Simulation summary

| crystal | space group | case | theory | net spin on the atom (in its Voronoi cell) [electrons] |
|---|---|---|---|---|
| diamond cubic Si | Fd-3m, no. 227 | carbon–gold defect pair (C_Si–Au_Si), charge -1, spin 1, about C3v symmetry, nucleus: Si with 4 Si at 2.35 to 2.37 Å, 3.82 Å from the atom with the most spin, mean of 6 alike | DD-PBE0 on HSE06 geometries | 0.044 |